Calculated properties

RPBE on r²SCAN geometries gives Ag on Ir's site in amorphous Ir45Ta55 (mean over sites) (remark: not checked against measurements; a learned potential made the glass; only 2 sites gave a value; sites were chosen for an easy hop of the host's atom) an attractive interaction energy with a neighbouring Ir vacancy (negative if repulsive) of 0.03 eV and a migration barrier into a neighboring Ir vacancy of 0.61 eV.